Simulation summary

- epsilon-iron monosilicide, point defect Zn_Fe, 1 in 16: r2SCAN+rVV10 (remark: doubtful: the moment doesn't fit the electron count, so bands are partly filled on this k-mesh) M_tot per cell 12.29 μB, largest local magnetic moment (spin contribution) 1.665 μB
- trigonal PdNiSn2 (P-3m1, No. 164): DFT (PBEsol) V/N 18.2 Å³/atom
- tetragonal Tl2MnSnTe4(100) surface (I-42m, No. 121), 12.6 Å film: HISS (remark: not the ground state) electron affinity 4.62 eV
- tetragonal HfTa2Ge2(100) surface (P4/mbm, No. 127), 3.5 Å film: hybrid DFT (HSE06) DOS near EF (about ±0.2 eV) 0.842 states/eV per atom
- rhombohedral TaV3Te8 (R-3m, No. 166), free-standing 2D crystal, 1 layer: rev-vdW-DF2 formation energy from the elements -0.21 eV/atom
- triclinic Hf2S2SeTe (P1, No. 1), point defect N_S (site 2 of 4), 1 in 8: SOGGA11 DOS near EF (about ±0.4 eV) 0.241 states/eV per atom
- monoclinic MgCdHg4S6 (Cm, No. 8): DFT (r2SCAN) average distance between Cd and its 4 nearest neighbours 2.543 angstrom, average distance between Mg and its 4 nearest neighbours 2.452 angstrom
- orthorhombic FeCo6Ni2(110) surface (Immm, No. 71), 9.3 Å film: DFT (r2SCAN) DOS near EF (about ±0.2 eV) 0.886 states/eV per atom, largest local magnetic moment (spin contribution) 3.052 μB
- monoclinic InGa2P2Sb (Cm, No. 8): EV93 theoretical width of the largest electronic gap close to EF 0.862 eV, theoretical gap between the highest occupied and lowest unoccupied levels 0.862 eV
- hexagonal Pd5Zn(10-10) surface (P-62m, No. 189), 12.3 Å film: r2SCAN+D3(BJ) DOS near EF (about ±0.2 eV) 1.491 states/eV per atom
- monoclinic KAg3Te2(110) surface (C2/m, No. 12), 8.6 Å film: TM theoretical minimum direct band gap 1.054 eV
- monoclinic OsRh4 (C2/m, No. 12): DFT (PBEsol) DOS near EF (about ±0.4 eV) 1.160 states/eV per atom, shear modulus (VRH average) 189.9 GPa, Young's modulus (Voigt–Reuss–Hill average) 475.5 GPa, Poisson's ratio (Hill) 0.252, polycrystalline longitudinal sound velocity 6.239 km s⁻¹, polycrystalline shear wave velocity 3.594 km s⁻¹
- pyrite-type SnO2 (Pa-3), Mo substituting for Sn, 25% Mo: hybrid DFT (HSE06) (remark: doubtful) theoretical width of the largest electronic gap close to EF 1.401 eV [experiment: undoped SnO2 (P42/mnm): band gap 3.62 eV (300 K)]
- tetragonal Sr2Cu(101) surface (I4/mcm, No. 140), 7.7 Å film: DFT (r2SCAN) vacuum work function 2.49 eV
- tetragonal ScMn2Al5 (I4/mmm, No. 139), neutral point defect V_Sc, 32-atom cell: WC DOS near EF (about ±0.4 eV) 0.553 states/eV per atom, spin polarization near the Fermi level -16.89 %, M_tot per cell 19.69 μB, largest local magnetic moment (spin contribution) 2.513 μB
- TiRh4Al3 (P4/mmm), neutral Al vacancy (site 3 of 3), 32-atom cell: rev-vdW-DF2 DOS near EF (about ±0.4 eV) 0.374 states/eV per atom
- monoclinic AgHS (C2/m, No. 12): hybrid DFT (HSE06) theoretical width of the largest electronic gap close to EF 1.676 eV, theoretical gap between the highest occupied and lowest unoccupied levels 1.676 eV
- cubic Ti2PdZn (F-43m, No. 216), point defect Sc_Ti (next to 4 Pd and 4 Ti), 1 in 16: DFT (PBEsol) energy of substitution -0.09 eV
- La3YPt8 (Cm), Ba substituting for La (next to 4 La and 12 Pt), 1 in 9: hybrid DFT (HSE06) (remark: doubtful: the average over energy may be far from the value at the Fermi level itself, and can even change the other way) DOS near EF (about ±0.4 eV) 0.366 states/eV per atom
- orthorhombic MgHgS2 (Pmc21, No. 26), neutral point defect V_Mg, 32-atom cell: RS-DDH (remark: doubtful: the moment doesn't fit the electron count, so bands are partly filled on this k-mesh) theoretical width of the largest electronic gap close to EF 1.685 eV, theoretical gap between the highest occupied and lowest unoccupied levels 0.000 eV, M_tot per cell 1.496 μB, largest local magnetic moment (spin contribution) 0.202 μB
- TiMoCoAl (F-43m): hybrid DFT (HSE06) (remark: doubtful) formation energy from the elements -0.07 eV/atom
- monoclinic BaZrWN4 (P21/m, No. 11): mTASK theoretical E_gap 2.90 eV
- monoclinic CrCo5 (Cm, No. 8): MACE-MPA-0 (machine-learned potential) lowest zone-centre optic mode frequency (negative when imaginary) 137.8 cm^-1
- antiferrodistortive strontium titanium oxide, neutral point defect H_i, 40-atom cell: DFT (PBEsol) (remark: doubtful) M_tot per cell 0.354 μB, largest local magnetic moment (spin contribution) 0.046 μB